According to GGA-PBEsol, HfNbAlC [P-3m1] has a formation energy per atom of -0.66 eV per atom.